{"formula": "AgKO", "sg": "P4/nmm", "xc": "DFT-r2SCAN", "calculated minimum direct energy gap [eV]": 0.376}
{"formula": "Kr", "sg": "P63/mmc", "case": "at 1 GPa", "xc": "rVV10", "calculated minimum direct energy gap [eV]": 6.849, "observed": "Kr (solid, Fm-3m) at ambient pressure: band gap 11.6 eV (single crystal)"}
{"formula": "ZrMgN2", "sg": "R-3m", "xc": "DFT-HSE06", "calculated minimum direct energy gap [eV]": 3.132}
{"formula": "ZnCu2SiO4", "sg": "C2/m", "xc": "DFT-r2SCAN", "calculated minimum direct energy gap [eV]": 1.871}
{"formula": "Hg2Cd3S4Se", "sg": "R3m", "case": "+3% biaxial strain in the (0001) plane", "xc": "r2SCAN+D3(BJ)", "calculated minimum direct energy gap [eV]": 0.281}
{"formula": "Al3In3P5Sb", "sg": "Cm", "xc": "HISS", "calculated minimum direct energy gap [eV]": 1.933, "hole effective mass (harmonic mean over directions) [m0]": 0.317}
{"formula": "Na2SrBiF", "sg": "P4/mmm", "xc": "GW (G0W0@PBEsol)", "calculated minimum direct energy gap [eV]": 1.218}
{"formula": "ZnCaAsI", "sg": "R-3m", "xc": "r2SCAN0", "calculated minimum direct energy gap [eV]": 2.413}
{"formula": "BeHgZnS3", "sg": "Imm2", "xc": "WC", "calculated minimum direct energy gap [eV]": 1.208}
{"formula": "CdMgO2", "sg": "R-3m", "xc": "DFT (LDA)", "calculated minimum direct energy gap [eV]": 1.801}
{"formula": "Si3GeC6", "sg": "Cm", "case": "(100) plane strained biaxially by -0.75%", "xc": "DFT-PBEsol", "calculated minimum direct energy gap [eV]": 0.935}
{"formula": "Hg2AgBSe4", "sg": "I-4", "case": "(001) plane strained biaxially by +1.6%", "xc": "DFT-HSE06", "calculated minimum direct energy gap [eV]": 0.589, "E_strained − E_unstrained [meV atom⁻¹]": 2.442, "direction-averaged in-plane stress σip (positive for tension) [GPa]": 1.007}
{"formula": "HgRb2Se", "sg": "Fm-3m", "case": "with the lattice vectors of Cs2HgSe", "xc": "mBEEF", "calculated minimum direct energy gap [eV]": 2.123}
{"formula": "SnInNaF6", "sg": "P312", "xc": "WC", "calculated minimum direct energy gap [eV]": 2.560}
{"formula": "Zn2Hg2SeTe3", "sg": "P3m1", "case": "-2.4% biaxial strain in the (10-10) plane", "xc": "HISS", "calculated minimum direct energy gap [eV]": 0.641, "E_strained − E_unstrained [meV atom⁻¹]": 10.16, "direction-averaged in-plane stress σip (positive for tension) [GPa]": -2.248}
{"formula": "TiLa2MgO6", "sg": "C2/m", "xc": "vdW-DF2", "calculated minimum direct energy gap [eV]": 3.448}
{"formula": "AlYF6", "sg": "Fm-3m", "case": "(001) plane strained biaxially by -1.5%", "xc": "LDA (VWN)", "calculated minimum direct energy gap [eV]": 7.199}
{"formula": "AlNH2", "sg": "Cm", "xc": "HSE06+D3(BJ)", "calculated minimum direct energy gap [eV]": 5.587}
{"formula": "Ag2Ba2SeTeCl2", "sg": "P4mm", "xc": "SCAN", "calculated minimum direct energy gap [eV]": 1.845}
{"formula": "Y3Sc4N7", "sg": "Immm", "xc": "HISS", "calculated minimum direct energy gap [eV]": 1.788}
{"formula": "Ca2SrSb2", "sg": "P-3m1", "xc": "DD-r2SCANH", "calculated minimum direct energy gap [eV]": 2.771}
{"formula": "Zn3Cd2S2Te3", "sg": "R3m", "case": "P = 1 GPa", "xc": "DFT-r2SCAN", "calculated minimum direct energy gap [eV]": 0.506}
{"formula": "gahnite (zinc aluminate)", "xc": "r2SCAN+D3(BJ)", "calculated minimum direct energy gap [eV]": 4.839}
{"formula": "Bi3YO4Se2", "sg": "Amm2", "case": "+1% equibiaxial strain in (001), other strain components zero", "xc": "DFT-HSE06", "calculated minimum direct energy gap [eV]": 2.556}